Calculated properties

We ran r2SCAN ΔSCF on r2SCAN+rVV10 geometries on a surface W atom (bonded to 10 W, and to Si of the adsorbate; level with the adsorbate-free surface's top heavy atom) beside reacted SiHCl3 (split into Cl2HSi (on W) and Cl (on W)) on bare W(110) (coverage 0.88 per nm²) (remark: its lab check passed, but had no case like this; other products may be lower) and found that its Fermi-referenced W 4f7/2 XPS binding energy calibrated to a single measured peak is 31.22 eV, its E_B(W 4f7/2) − E_B(substrate W 4f7/2) is -0.17 eV, its initial-state contribution to the W 4f7/2 core-level shift relative to the substrate peak is -0.02 eV and its W 4f7/2 final-state shift vs. the substrate line is -0.15 eV.